tetragonal OSc3Sn (space group #127)
functional: optB86b-vdW
remark: doubtful: it includes the strain energy of another functional's geometry
formation energy: -1.65 eV per atom

rhombohedral P2YZr (space group #166)
functional: rev-vdW-DF2
remark: doubtful: it includes the strain energy of another functional's geometry
formation energy: -1.57 eV per atom

orthorhombic Lu3NbO7 (space group #63)
functional: SevenNet-0 (machine-learned potential)
formation energy: -3.34 eV per atom

Pb2HgS3 (space group C2/m)
functional: r2SCAN+SOC
formation energy: -0.42 eV per atom

triclinic AgPRb2S4 (space group #2)
functional: mBEEF
remark: doubtful: it includes the strain energy of another functional's geometry
formation energy: -0.91 eV per atom

monoclinic Bi2Cs4O5 (space group #8)
functional: DFT (PBEsol)
formation energy: -1.38 eV per atom

monoclinic Al3Ce2Ni2Si5 (space group #8)
functional: PET-OMat-S (machine-learned potential)
formation energy: -0.52 eV per atom

Y3Zn2Ag (space group P-3m1)
functional: DFT-LDA
formation energy: -0.32 eV per atom

tetragonal Cu2Hf2Pd (space group #127)
functional: r2SCAN+D3(BJ)-ATM
formation energy: -0.32 eV per atom

triclinic Cr3OsS4 (space group #2)
functional: r2SCAN meta-GGA
formation energy: -0.37 eV per atom

monoclinic BrClCs2O6U2 (space group #6)
functional: MACE-MPA-0 (machine-learned potential)
formation energy: -2.85 eV per atom

hexagonal AlMn3Nb2 (space group #194)
functional: DFT (PBEsol)
formation energy: -0.25 eV per atom

orthorhombic AlNi2Pt2Si7 (space group #42)
functional: DFT-LDA
remark: doubtful: it includes the strain energy of another functional's geometry
formation energy: -0.51 eV per atom

monoclinic Ca2Rh2Sb (space group #15)
functional: optPBE-vdW
remark: doubtful: it includes the strain energy of another functional's geometry
formation energy: -0.71 eV per atom

monoclinic HgSeTeZn (space group #5)
functional: PET-OMAD-S (machine-learned potential)
formation energy: -0.33 eV per atom

K2ThAu2Te4 (space group C2/m)
functional: PET-OMat-S (machine-learned potential)
formation energy: -0.89 eV per atom